Calculated properties

In₃O₆Sc (space group R32), R32 order with 50% unlike pairs / TPSS (remark: doubtful: it includes the strain energy of another functional's geometry) / ΔE relative to the R3 configuration 1.312 meV/atom
InGaAl2O6 (space group R32), R32 order with 100% unlike pairs / PBE (remark: doubtful: it includes the strain energy of another functional's geometry) / ΔE relative to the R3 configuration 22.87 meV/atom
ordered In₁.₅Ga₀.₅O₃ (space group R-3), R-3 order with 50% unlike pairs / SevenNet-0+D3(BJ) (machine-learned potential) / ΔE relative to the R3 configuration 5.776 meV/atom
ordered In₀.₅Ga₁.₅O₃ (space group R-3), R-3 order with 12% unlike pairs / rSCAN (remark: doubtful: it includes the strain energy of another functional's geometry) / ΔE relative to the R3 configuration 3.344 meV/atom